compound; theory; remark; gravimetric density [g/cm3]; modulus of elasticity [GPa]; mean coordination of the cations; average nearest-neighbor bond length [Å]; energy of formation [eV atom⁻¹]
amorphous Al61Zr22Hf11Si6 oxide; r2SCAN+rVV10; a learned potential made the glass; 4.634; 151.027; 5.203; 1.935; -3.366
amorphous Al37Si26La22Y15 oxide; r2SCAN+rVV10; a learned potential made the glass; 4.101; 90.740; 5.066; 2.071; -3.397